DFT results

r2SCAN+rVV10 run on K2NpSnS4 (space group P2/m, monoclinic), 119Sn Mössbauer spectrum finished: isomer shift against CaSnO3 or SnO2 (Sn) = 3.87 mm/s, quadrupole splitting (Sn) = -0.13 mm/s, field gradient Vzz (Sn) = 1.50 ×10²¹ V/m², field gradient's asymmetry (Sn) = 0.31
r2SCAN+rVV10 run on CaSn3Br8 (space group R-3m, rhombohedral), 119Sn Mössbauer spectrum finished: isomer shift against CaSnO3 or SnO2 (Sn) = 4.26 mm/s, quadrupole splitting (Sn) = -0.19 mm/s, field gradient Vzz (Sn) = 2.33 ×10²¹ V/m², field gradient's asymmetry (Sn) = 0.08
r2SCAN meta-GGA run on LaRh3Sn2 (space group P6mm, hexagonal), 119Sn Mössbauer spectrum finished: isomer shift against CaSnO3 or SnO2 (Sn) = 1.58 mm/s, quadrupole splitting (Sn) = 1.48 mm/s, field gradient Vzz (Sn) = -17.9 ×10²¹ V/m², field gradient's asymmetry (Sn) = 0.00
r2SCAN meta-GGA run on Ni15Al4Sn (space group P4/mmm, tetragonal), 119Sn Mössbauer spectrum finished: isomer shift against CaSnO3 or SnO2 (Sn) = 1.43 mm/s, quadrupole splitting (Sn) = -0.23 mm/s, field gradient Vzz (Sn) = 2.74 ×10²¹ V/m², field gradient's asymmetry (Sn) = 0.00
r2SCAN+rVV10 run on SnS (space group Fddd, orthorhombic), 119Sn Mössbauer spectrum finished: isomer shift against CaSnO3 or SnO2 (Sn) = 3.52 mm/s, quadrupole splitting (Sn) = 1.08 mm/s, field gradient Vzz (Sn) = -12.5 ×10²¹ V/m², field gradient's asymmetry (Sn) = 0.52
r2SCAN+rVV10 run on AgScSnTe3 (space group P21/m), 119Sn Mössbauer spectrum finished: isomer shift against CaSnO3 or SnO2 (Sn) = 3.75 mm/s, quadrupole splitting (Sn) = 0.50 mm/s, field gradient Vzz (Sn) = -5.94 ×10²¹ V/m², field gradient's asymmetry (Sn) = 0.29
r2SCAN meta-GGA run on Heusler Co2ZrSn, 119Sn Mössbauer spectrum finished: isomer shift against CaSnO3 or SnO2 (Sn) = 1.21 mm/s, quadrupole splitting (Sn) = 0.00 mm/s
r2SCAN meta-GGA run on MgSnP2O7 (space group P21/c), 119Sn Mössbauer spectrum finished: isomer shift against CaSnO3 or SnO2 (Sn) = 3.80 mm/s, quadrupole splitting (Sn) = 1.68 mm/s, field gradient Vzz (Sn) = -20.1 ×10²¹ V/m², field gradient's asymmetry (Sn) = 0.27
r2SCAN+rVV10 run on SnNbF7 (space group P2_1/m, monoclinic), 119Sn Mössbauer spectrum finished: isomer shift against CaSnO3 or SnO2 (Sn) = 4.38 mm/s, quadrupole splitting (Sn) = 0.81 mm/s, field gradient Vzz (Sn) = -9.40 ×10²¹ V/m², field gradient's asymmetry (Sn) = 0.45
r2SCAN+rVV10 run on La5Sn2OSe (space group P4/mmm, tetragonal), 119Sn Mössbauer spectrum finished: isomer shift against CaSnO3 or SnO2 (Sn) = 1.83 mm/s, quadrupole splitting (Sn) = -0.07 mm/s, field gradient Vzz (Sn) = 0.84 ×10²¹ V/m², field gradient's asymmetry (Sn) = 0.00
r2SCAN meta-GGA run on Pt4CuSn (space group C2/m, monoclinic), 119Sn Mössbauer spectrum finished: isomer shift against CaSnO3 or SnO2 (Sn) = 1.19 mm/s, quadrupole splitting (Sn) = 0.45 mm/s, field gradient Vzz (Sn) = -5.16 ×10²¹ V/m², field gradient's asymmetry (Sn) = 0.55
r2SCAN meta-GGA run on ZrPd9Sn2 (space group P4/mmm, tetragonal), 119Sn Mössbauer spectrum finished: isomer shift against CaSnO3 or SnO2 (Sn) = 1.71 mm/s, quadrupole splitting (Sn) = -0.02 mm/s
r2SCAN meta-GGA run on U2Pt2Sn (space group P4_2/mnm, tetragonal), 119Sn Mössbauer spectrum finished: isomer shift against CaSnO3 or SnO2 (Sn) = 1.92 mm/s, quadrupole splitting (Sn) = -0.16 mm/s, field gradient Vzz (Sn) = 1.96 ×10²¹ V/m², field gradient's asymmetry (Sn) = 0.00
r2SCAN+rVV10 run on K2SnI4 (space group Cmmm), 119Sn Mössbauer spectrum finished: isomer shift against CaSnO3 or SnO2 (Sn) = 4.07 mm/s, quadrupole splitting (Sn) = -0.11 mm/s, field gradient Vzz (Sn) = 1.19 ×10²¹ V/m², field gradient's asymmetry (Sn) = 0.74
r2SCAN meta-GGA run on SrBi2SnO6 (space group R3, rhombohedral), 119Sn Mössbauer spectrum finished: isomer shift against CaSnO3 or SnO2 (Sn) = 0.26 mm/s, quadrupole splitting (Sn) = -0.26 mm/s, field gradient Vzz (Sn) = 3.18 ×10²¹ V/m², field gradient's asymmetry (Sn) = 0.00
r2SCAN meta-GGA run on Zr4AuSnC2 (space group P-6m2, hexagonal), 119Sn Mössbauer spectrum finished: isomer shift against CaSnO3 or SnO2 (Sn) = 2.07 mm/s, quadrupole splitting (Sn) = 2.60 mm/s, field gradient Vzz (Sn) = -31.3 ×10²¹ V/m², field gradient's asymmetry (Sn) = 0.00
r2SCAN meta-GGA run on ScNiPtSn (space group F-43m, cubic), 119Sn Mössbauer spectrum finished: isomer shift against CaSnO3 or SnO2 (Sn) = 1.31 mm/s, quadrupole splitting (Sn) = 0.00 mm/s
r2SCAN meta-GGA run on Pd4SnSe8 (space group F-43m, cubic), 119Sn Mössbauer spectrum finished: isomer shift against CaSnO3 or SnO2 (Sn) = 2.47 mm/s, quadrupole splitting (Sn) = 0.00 mm/s
r2SCAN meta-GGA run on CuSn(BO3)2 (space group P-1, triclinic), 119Sn Mössbauer spectrum finished: isomer shift against CaSnO3 or SnO2 (Sn) = 0.05 mm/s, quadrupole splitting (Sn) = 0.80 mm/s, field gradient Vzz (Sn) = -9.62 ×10²¹ V/m², field gradient's asymmetry (Sn) = 0.15
r2SCAN meta-GGA run on LiZrCoSn (space group F-43m), 119Sn Mössbauer spectrum finished: isomer shift against CaSnO3 or SnO2 (Sn) = 1.36 mm/s, quadrupole splitting (Sn) = 0.00 mm/s
r2SCAN meta-GGA run on Ba2NiSn6 (space group P-3m1, trigonal), 119Sn Mössbauer spectrum finished: isomer shift against CaSnO3 or SnO2 (Sn) = 2.35 mm/s, quadrupole splitting (Sn) = 0.74 mm/s, field gradient Vzz (Sn) = -8.86 ×10²¹ V/m², field gradient's asymmetry (Sn) = 0.22
r2SCAN meta-GGA run on CaNi2Sn2 (space group C2/m, monoclinic), 119Sn Mössbauer spectrum finished: isomer shift against CaSnO3 or SnO2 (Sn) = 1.85 mm/s, quadrupole splitting (Sn) = -1.56 mm/s, field gradient Vzz (Sn) = 17.9 ×10²¹ V/m², field gradient's asymmetry (Sn) = 0.56
r2SCAN+rVV10 run on PtSnS4 (space group P2/m, monoclinic), 119Sn Mössbauer spectrum finished: isomer shift against CaSnO3 or SnO2 (Sn) = 1.31 mm/s, quadrupole splitting (Sn) = 0.49 mm/s, field gradient Vzz (Sn) = -5.38 ×10²¹ V/m², field gradient's asymmetry (Sn) = 0.84
r2SCAN meta-GGA run on SnP2O6 (space group C2221), 119Sn Mössbauer spectrum finished: isomer shift against CaSnO3 or SnO2 (Sn) = 3.57 mm/s, quadrupole splitting (Sn) = 1.51 mm/s, field gradient Vzz (Sn) = -18.0 ×10²¹ V/m², field gradient's asymmetry (Sn) = 0.20
r2SCAN meta-GGA run on In2Sn2O7 (space group Fd-3m, cubic), 119Sn Mössbauer spectrum finished: isomer shift against CaSnO3 or SnO2 (Sn) = 0.11 mm/s, quadrupole splitting (Sn) = -0.92 mm/s, field gradient Vzz (Sn) = 11.1 ×10²¹ V/m², field gradient's asymmetry (Sn) = 0.00
r2SCAN meta-GGA run on YPdCuSn2 (space group I-4m2, tetragonal), 119Sn Mössbauer spectrum finished: isomer shift against CaSnO3 or SnO2 (Sn) = 1.67 mm/s, quadrupole splitting (Sn) = -0.72 mm/s, field gradient Vzz (Sn) = 8.56 ×10²¹ V/m², field gradient's asymmetry (Sn) = 0.27
r2SCAN meta-GGA run on Pt2CuSn (space group P4/mmm, tetragonal), 119Sn Mössbauer spectrum finished: isomer shift against CaSnO3 or SnO2 (Sn) = 1.34 mm/s, quadrupole splitting (Sn) = 0.42 mm/s, field gradient Vzz (Sn) = -5.02 ×10²¹ V/m², field gradient's asymmetry (Sn) = 0.00
r2SCAN+rVV10 run on Sn2SbSe3 (space group Immm), 119Sn Mössbauer spectrum finished: isomer shift against CaSnO3 or SnO2 (Sn) = 3.59 mm/s, quadrupole splitting (Sn) = 0.27 mm/s, field gradient Vzz (Sn) = -2.98 ×10²¹ V/m², field gradient's asymmetry (Sn) = 0.70
r2SCAN meta-GGA run on La5Sn (space group C2/m, monoclinic), 119Sn Mössbauer spectrum finished: isomer shift against CaSnO3 or SnO2 (Sn) = 1.82 mm/s, quadrupole splitting (Sn) = -0.31 mm/s, field gradient Vzz (Sn) = 3.48 ×10²¹ V/m², field gradient's asymmetry (Sn) = 0.63
r2SCAN meta-GGA run on KPuSnCl6 (space group P4_2nm, tetragonal), 119Sn Mössbauer spectrum finished: isomer shift against CaSnO3 or SnO2 (Sn) = 4.37 mm/s, quadrupole splitting (Sn) = 0.14 mm/s, field gradient Vzz (Sn) = -1.70 ×10²¹ V/m², field gradient's asymmetry (Sn) = 0.16
r2SCAN+rVV10 run on InSnS2Br (space group P2_1/m, monoclinic), 119Sn Mössbauer spectrum finished: isomer shift against CaSnO3 or SnO2 (Sn) = 3.52 mm/s, quadrupole splitting (Sn) = 1.18 mm/s, field gradient Vzz (Sn) = -14.2 ×10²¹ V/m², field gradient's asymmetry (Sn) = 0.16
r2SCAN meta-GGA run on Li2USnSe4 (space group P2/m, monoclinic), 119Sn Mössbauer spectrum finished: isomer shift against CaSnO3 or SnO2 (Sn) = 3.89 mm/s, quadrupole splitting (Sn) = -0.09 mm/s, field gradient Vzz (Sn) = 1.05 ×10²¹ V/m², field gradient's asymmetry (Sn) = 0.36